orthorhombic SrCu5P2 [Immm, orthorhombic] by DFT (r2SCAN) → mean atoms-in-molecules (AIM) basin volume for Sr 17.0 Å³, mean atoms-in-molecules (AIM) basin volume for Cu 13.4 Å³, mean atoms-in-molecules (AIM) basin volume for P 17.9 Å³
TlGeBr2Cl [Cm] by hybrid DFT (HSE06) → computed lowest direct bandgap 1.37 eV, computed band gap including spin-orbit coupling 1.32 eV, computed minimum direct band gap with spin-orbit coupling 1.32 eV
rhombohedral Ag4Zn [R-3m, rhombohedral] by DFT (r2SCAN) → mean atoms-in-molecules (AIM) basin volume for Ag 17.3 Å³, mean atoms-in-molecules (AIM) basin volume for Zn 14.2 Å³
orthorhombic YIrSn2 [Cmcm, orthorhombic] by DFT (r2SCAN) → intraband plasma frequency 3.58 eV, √⟨v_F²⟩ 5.18 ×10⁵ m/s, figure of merit ρ_0λ 22.8 ×10⁻¹⁶ Ω m², minimum unscreened plasma frequency 3.28 eV, largest principal plasma frequency 3.86 eV, product of bulk resistivity and mean free path (ρ_0λ) along the optimal axis 20.6 ×10⁻¹⁶ Ω m²
monoclinic C8H12N2S4 [P2_1/c, monoclinic] by r²SCAN+rVV10 → cell volume per atom 10.5 Å³/atom
orthorhombic CrOF [Pmmn, orthorhombic] by hybrid DFT (HSE06) → computed E_g 4.08 eV
cubic Cs2LiYAt6 [Fm-3m, cubic] by r²SCAN+rVV10 → n(Cs 5p) per atom summed over filled states 6.0, centre of gravity of the occupied Cs 5p states with respect to the top of the valence band -7.98 eV, n(Y 4d) per atom summed over filled states 1.8, centre of gravity of the occupied Y 4d states with respect to the top of the valence band -2.22 eV, n(At 6p) per atom summed over filled states 5.5, centre of gravity of the occupied At 6p states with respect to the top of the valence band -1.44 eV
La2Pt6Ge [C2/m] by DFT (r2SCAN) → minimum platinum–germanium bond distance d_min 2.50 angstrom, minimum lanthanum–platinum bond distance d_min 2.99 angstrom
LiTlSr2Br6 [R3] by r²SCAN+rVV10 → minimum lithium–bromine bond distance d_min 2.79 angstrom, minimum strontium–bromine bond distance d_min 3.00 angstrom, minimum thallium–bromine bond distance d_min 3.16 angstrom
PdSeICl [P-1] by r²SCAN+rVV10 → hole DOS mass m_dh 1.8 m_0, 300 K effective density of valence-band states N_V 6.2e+19 cm^-3, splitting of the top two valence bands 0.33 eV
orthorhombic PdSiS [Pca2_1, orthorhombic] by DFT (r2SCAN) → ΔE_f -0.57 eV per atom
TlAgZrF6 [P312] by DFT (r2SCAN) → in-plane (ab) electron effective mass 0.73 m_0, electron mass parallel to the c-axis 0.97 m_0